Calculated properties

[r2SCAN meta-GGA] CuNi2Mn in P4/mmm: main component V_zz of the EFG tensor at Mn = 0.80 ×10²¹ V/m², asymmetry parameter of the electric field gradient at Mn = 0.00, size of the Mn NMR quadrupolar coupling C_Q = 6.36 MHz, highest-frequency Mn NQR line = 1.91 MHz, main component V_zz of the EFG tensor at Ni = -1.22 ×10²¹ V/m², asymmetry parameter of the electric field gradient at Ni = 0.00
[r2SCAN meta-GGA] Al4CuCa2Ge2 in I4/mmm: formation energy per atom = -0.43 eV atom⁻¹
[r2SCAN meta-GGA] In2Cu4VTi in P4/mmm: mean Bader charge on titanium atoms = 1.31 e, mean Bader charge on vanadium atoms = 0.91 e, mean Bader charge on copper atoms = -0.57 e, mean Bader charge on indium atoms = 0.03 e
[r2SCAN meta-GGA] RuScSb in P-62m: PDOS(E_F) of scandium 3d orbitals per eV per atom of Sc = 0.38, PDOS(E_F) of ruthenium 4d orbitals per eV per atom of Ru = 0.50, PDOS(E_F) of antimony 5s orbitals per eV per atom of Sb = 0.010, PDOS(E_F) of antimony 5p orbitals per eV per atom of Sb = 0.11